First-principles data

| Compound | Symmetry | Functional | Incompressibility [GPa] |
|---|---|---|---|
| NbRu$_{2}$ | Fd-3m, #227 | HSE12 | 299 |
| RbAgZnS$_{2}$ | C2/c, #15 | PET-OMat-S+D3(BJ) (machine-learned potential) | 45 |
| Hf$_{2}$Cr$_{3}$Mn | R-3m, #166 | PET-OMat-S (machine-learned potential) | 186 |
| Mn$_{9}$Co$_{2}$Pt | P-3m1, #164 | PET-OMat-S (machine-learned potential) | 127 |
| TiMo$_{2}$B$_{4}$ | Immm, #71 | PET-OMAD-S (machine-learned potential) | 264 |
| ordered Cd$_{0.6}$Mg$_{0.4}$S$_{0.8}$Te$_{0.2}$ | R3m, #160 | PBEsol | 54 |
| GeIn$_{2}$Te$_{4}$ | R-3m, #166 | LDA | 37 |
| CdInPTe | R3m, #160 | PET-OMAD-S (machine-learned potential) | 51 |
| HfZrTi2N4 | Pmm2 | SevenNet-l3i5 (machine-learned potential) | 276 |
| CaSn$_{3}$Se$_{4}$ | Pm-3m, #221 | LDA | 61 |
| Al6TeO12 | R-3 | r²SCAN | 235 |
| HfRh$_{2}$Cu | P4/mmm, #123 | LDA | 232 |